At the HSE06 level, a nickel interstitial in a-SiNO (atomic ratio Si:N:O = 40:40:20) (average over sites) (remark: this method missed its lab check in oxides; a learned potential made the glass; only 2 of 6 sites gave a value) shows a +1 → 0 charge transition level above the valence band top, atoms fixed in the relaxed structure of charge state +1 of 3.78 eV and a vertical CTL (+1 → 0) depth from the CBM of 1.15 eV.
At the HSE06 level, a hydrogen interstitial in a-AlMgO (atomic ratio Al:Mg:O = 28.6:14.3:57.1) (average over sites) (remark: this method missed its lab check; a learned potential made the glass; only 2 of 6 sites gave a value) shows a -1 → 0 charge transition level above the valence band top, atoms fixed in the relaxed structure of charge state -1 of 0.53 eV and a vertical CTL (-1 → 0) depth from the CBM of 4.81 eV.
According to HSE06, platinum replacing silicon in a-SiO (atomic ratio Si:O = 33.3:66.7) (average over sites) (remark: this method missed its lab check; a learned potential made the glass; HSE06 spreads holes too much in silica) has a -1 → 0 charge transition level above the valence band top, atoms fixed in the relaxed structure of charge state -1 of 2.23 eV, a vertical CTL (-1 → 0) depth from the CBM of 5.27 eV, a -1 → -2 charge transition level above the valence band top, atoms fixed in the relaxed structure of charge state -1 of 6.76 eV, a vertical CTL (-1 → -2) depth from the CBM of 0.73 eV, a -2 → -1 charge transition level above the valence band top, atoms fixed in the relaxed structure of charge state -2 of 4.11 eV and a vertical CTL (-2 → -1) depth from the CBM of 3.38 eV.
According to HSE06, zirconium replacing silicon in a-Si<sub>3</sub>N<sub>4</sub> (average over sites) (remark: this method missed its lab check in oxides; a learned potential made the glass; only 1 of 6 sites gave a value) has a +1 → 0 charge transition level above the valence band top, atoms fixed in the relaxed structure of charge state +1 of 1.23 eV and a vertical CTL (+1 → 0) depth from the CBM of 3.25 eV.